compound	symmetry	system	theory	remark	result
HgZn4Te5	R3m	+1.5% uniaxial strain along [1-100]	vdW-DF-C09	-	average volume per atom 29.3 A^3/atom
CdMgZnSSe2	Cc	+1.5% uniaxial strain along [010]	DD-r2SCANH	-	calculated energy gap 3.24 eV
Ga2 Pt1 Ru1 Ti2	P-6m2, hexagonal	-	LDA (VWN)	-	density of states within about 0.2 eV of the Fermi energy 0.590 states/eV per atom
Bi2GeSb2Te7	P-3m1	-	LDA (VWN)	-	calculated smallest valence-to-conduction band gap at the same k-point 0.335 eV
Ca1 Cu1 F6	R-3, rhombohedral	+0.8% biaxial strain in the (0001) plane	r2SCAN+D3(BJ)-ATM	-	net magnetic moment μ 0.12 μB per atom
Ca2Pt2Ga	Immm	on the lattice of Ca2Pt2Sn	TPSS	-	density of states within about 0.2 eV of the Fermi energy 0.457 states/eV per atom
As1 Hg1 K1 Sr1	F-43m, cubic	-	DFT (PBEsol)	doubtful	relative permittivity εr (electronic contribution, averaged over directions) 19.64; lattice thermal conductivity (κxx + κyy + κzz)/3 at 300 K 0.626 W m-1 K-1; orientation-averaged phonon thermal conductivity at 300 K for isotopically pure material 0.628 W m-1 K-1; polarization-averaged long-wavelength refractive index 4.432
Ga2 Mg1 Sr1 Zn1	I-4m2, tetragonal	at 4 GPa	PET-OMat-S (machine-learned potential)	-	average volume per atom 20.8 A^3/atom
In2 Li1 Pt1	Fm-3m, cubic	-	GAM	-	average volume per atom 18.6 A^3/atom
InB4P4Sb	Imm2	-	DFT (r2SCAN)	-	average volume per atom 15.2 A^3/atom
Au3Cu5	Cmmm	-	MACE-MPA-0 (machine-learned potential)	without LO-TO splitting	highest Γ-point phonon frequency 195 cm⁻¹
EuNiZnAl2	Fmm2	-	hybrid DFT (HSE06)	-	calculated energy gap 0.00 eV
Ba2 Ga1 Pd1	R3m, rhombohedral	-	DFT (PBEsol)	-	average volume per atom 36.6 A^3/atom
Al3 Cu1 Nb2	R-3m, rhombohedral	-	SCAN+rVV10	-	calculated energy gap 0.00 eV
Mn1 Te4 Ti1	P-3m1, trigonal	+0.75% shear strain between [11-20] and [0001]	r2SCAN+rVV10	without LO-TO splitting	highest Γ-point phonon frequency 271 cm⁻¹
Al2 In2 N3 Sb1	Pm, monoclinic	-	HISS	-	density of states within about 0.4 eV of the Fermi energy 0.089 states/eV per atom